DFT results

## bare Ru(0001), C atom (bonded to 3 C and Ru; one of 2 alike) of intact adsorbed Ru(EtCp)2, coverage 0.99 per nm²
PBEsol ΔSCF on r2SCAN+rVV10 geometries results
remark: its lab check passed, but had no case like this; at best metastable, as a reacted form is lower; the hole is probably overscreened in this small cell; a charge-transfer final state, so the main line may lie higher
BE(C 1s) relative to the Fermi edge with single-line experimental calibration: 285.37 eV

## SiO2(101) (α-cristobalite, single SiOH: 4.9 nm⁻²), C atom (in C8H13HfO; bonded to 3 H and O) of the adsorbed product of the step O-H* + Hf(MeCp)2Me(OMe) → O-Hf(MeCp)Me(OMe)* + MeCpH, θ = 0.61 nm⁻²
PBEsol ΔSCF on r2SCAN+rVV10 geometries results
remark: its lab check passed, but had no case like this; the product may have lower forms
binding energy E_b of the carbon 1s level with respect to the vacuum level of the surface without adsorbates (calibrated to one measured line): 291.84 eV

## amorphous HfO2 with 6.7 OH per nm², C atom (in C3H7Cl2Si; bonded to 2 H, C and Si) of reacted Si(nPr)Cl3 (split into C3H7Cl2Si (on O) and Cl (on Hf)), coverage 0.84 per nm²
r2SCAN ΔSCF on r2SCAN+rVV10 geometries results
remark: its lab check passed, but had no case like this; one small patch, and a learned potential made the glass; other products may be lower
binding energy E_b of the carbon 1s level with respect to the vacuum level of the surface without adsorbates (calibrated to one measured line): 288.89 eV

## amorphous Al2O3 with 7.2 OH per nm², C atom (in CH3; bonded to 3 H, and to Al of the surface) of reacted AlMe3 (split into C2H6Al (on O) and CH3 (on Al)), coverage 0.90 per nm²
HSE06 ΔSCF on r2SCAN+rVV10 geometries results
remark: its lab check passed, but had no case like this; one small patch, and a learned potential made the glass; the surface is metastable, as it has a lower form; other products may be lower
binding energy E_b of the carbon 1s level with respect to the vacuum level of the surface without adsorbates (calibrated to one measured line): 287.69 eV

## O-covered Mo(110) (0.50 ML, threefold sites, 2×1), C atom (in C4H10Al; bonded to 3 H and C; one of 2 alike) of reacted AlEt3 (split into C4H10Al (on O) and C2H5 (on Mo)), θ = 0.89 nm⁻²
r2SCAN ΔSCF on r2SCAN+rVV10 geometries results
remark: its lab check passed, but had no case like this; other products may be lower
BE(C 1s) relative to the Fermi edge with single-line experimental calibration: 284.22 eV

## bare Si(100), with buckled dimers (p(2×2)), C atom (in C6H15O3Si; bonded to H, O and C, and to Si of the surface) of reacted Si(OEt)4 (split into C6H15O3Si (on Si) and C2H5O (on Si)), coverage 0.85 per nm²
HSE06 ΔSCF on r2SCAN+rVV10 geometries results
remark: its lab check passed, but had no case like this; other products may be lower
binding energy E_b of the carbon 1s level with respect to the vacuum level of the surface without adsorbates (calibrated to one measured line): 291.27 eV